{"compound": "La5Ni2As", "space_group": "P2_1/c, no. 14", "method": "r2SCAN", "formation enthalpy [eV/atom]": -0.56}
{"compound": "Mn2NiGe2", "space_group": "P-6m2", "method": "r2SCAN", "D_calc [g/cc]": 7.06, "energy relative to competing phases [meV/atom]": 26, "cohesive energy of the solid [eV/atom]": 4.01, "Fermi-level density of states [per eV per atom]": 0.15}
{"compound": "ZrTa2O7", "space_group": "C2/c, no. 15", "method": "r2SCAN+rVV10", "net spin moment [μB per atom]": 0.00}
{"compound": "Cr4Sb2P3", "space_group": "P-1, no. 2", "method": "r2SCAN+rVV10", "maximum atomic magnetic moment μ_max [μ_B]": 2.71, "magnetic polarization J [T]": 0.00, "absolute value of the spin polarization at EF [%]": 0.00, "min(E_non-FM) − EFM [meV per magnetic atom]": -84}